Sr5Ge3 in No. 140, neutral germanium vacancy (V(Ge)), 8h site at (0.39, 0.89, 0), Ge-rich conditions by DFT-r2SCAN => ΔEf 1.90 eV